GGA-PBE predicts that Ru15CoGe8Si8 in #1 has a lattice parameter a of 8.265 Å, a b of 8.267 Å and a length of lattice vector c of 8.369 Å.

GGA-PBE gives InBAsBi in #160 a lattice parameter a of 4.130 Å, a length of lattice vector c of 20.68 Å, a volumetric mass density of 6.681 g/cm^3, a ⟨dNN⟩ of 2.317 Å and a shortest interatomic distance of 2.067 Å.

r2SCAN meta-GGA gives ordered Sn0.25Ge0.75 in #156 a lattice parameter a of 4.169 Å, a length of lattice vector c of 13.71 Å, a volumetric mass density of 5.416 g/cm^3, a ⟨dNN⟩ of 2.524 Å and an average bond length from Ge to its 4 closest atoms of 2.545 Å.

GGA-PBEsol predicts that Mn3Fe3Si2 in P-6m2 has a lattice parameter a of 4.958 Å and a length of lattice vector c of 4.038 Å.

r2SCAN meta-GGA predicts that NiCoHfSi2 in #12 has a lattice parameter a of 10.33 Å, a b of 3.699 Å, a length of lattice vector c of 7.398 Å, a volumetric mass density of 8.864 g/cm^3, a ⟨dNN⟩ of 2.350 Å and a cell angle beta (conventional cell) of 110.9 degrees.

r2SCAN meta-GGA gives tantalum on the hafnium site (site 1 of 2) in NbHf4N5 in #166 (25% Ta) a lattice parameter a of 3.166 Å, a length of lattice vector c of 38.62 Å, a mean dopant–neighbour distance over the 6 closest atoms of 2.234 Å and a volume change per atom of -1.544 %.

GGA-PBE gives a (100) film of IrCo2Ni (about 10 Å thick ({100} on the underlying tetragonal axes)) a lattice parameter a of 2.612 Å, a b of 7.139 Å, a ⟨dNN⟩ of 2.437 Å and a thickness between the outermost atoms of 8.817 Å.

r2SCAN meta-GGA gives rubidium on the cesium site in CsHSO4 in #14 (1 in 4) a lattice parameter a of 8.104 Å, a b of 5.740 Å, a length of lattice vector c of 10.93 Å, a mean dopant–neighbour distance over the 12 closest atoms of 3.233 Å and a volume change per atom of -2.717 %.

GGA-PBEsol gives GaCuS2 in #123 a lattice parameter a of 3.537 Å, a length of lattice vector c of 4.938 Å, a volumetric mass density of 5.305 g/cm^3, a ⟨dNN⟩ of 2.469 Å and an average bond length from S to its 6 closest atoms of 2.490 Å. Measurements on GaCuS2 (gallite, I-42d) find a density of 4.35 g/cm³ (calculated from X-ray cell).

GGA-PBEsol gives zinc-blende GaSb a lattice parameter a of 6.111 Å. As measured, GaSb (F-43m) has a = 6.13 Å (zincblende).

GGA-PBEsol gives MgO in #166 a lattice parameter a of 2.965 Å and a length of lattice vector c of 59.31 Å.

GGA-PBE gives CdZnSe2 in P-4m2 a lattice parameter a of 4.200 Å, a length of lattice vector c of 6.023 Å, a volumetric mass density of 5.247 g/cm^3, a ⟨dNN⟩ of 2.546 Å and an average bond length from Se to its 4 closest atoms of 2.587 Å.